Task: estimate the HSE06 result for Rh2HfS6 (P-31m).
Answer: calculated band gap 0.0 eV

Task: estimate the HSE06 result for half-Heusler TiPtSn.
Answer: calculated band gap 1.3 eV

Q: What does r2SCAN give for Be3Ga2B2S9 (Cc)?
A: The calculated band gap is 3.3 eV.

Task: estimate the HSE06 result for LiCuSe (P4/nmm).
Answer: calculated band gap 1.8 eV

Task: estimate the r2SCAN result for LuHfSn4 (I41md).
Answer: calculated band gap 0.0 eV

Task: estimate the HSE06 result for CeSiO4 (I41/amd).
Answer: calculated band gap 3.3 eV

Q: What does r²SCAN+rVV10 give for TiVF6 (P4/mcc)?
A: The calculated band gap is 0.0 eV.

Task: estimate the r²SCAN+rVV10 result for La3NbSb5 (P-62m) (no spin).
Answer: calculated band gap 0.0 eV

Task: estimate the r²SCAN+rVV10 result for K2NiRuO6 (Fm-3m).
Answer: calculated band gap 0.5 eV

Q: What does HSE06 give for LuBi(BO3)2 (P21/m)?
A: The calculated band gap is 4.9 eV.

Q: What does HSE06 give for Hg3TeI4 (P1)?
A: The calculated band gap is 2.1 eV.

Task: estimate the HSE06 result for HfTeSe (P3m1).
Answer: calculated band gap 0.4 eV

Q: What does HSE06 give for BiPaO4 (I41/amd)?
A: The calculated band gap is 3.4 eV.

Q: What does HSE06 give for dysprosium oxysulfide (P-3m1) (remark: 4f levels left out)?
A: The calculated band gap is 4.1 eV.

Q: What does HSE06 give for YHSe (P-6m2)?
A: The calculated band gap is 2.3 eV.

Task: estimate the r2SCAN result for Ti3Fe2Co2Si (P-4m2).
Answer: calculated band gap 0.0 eV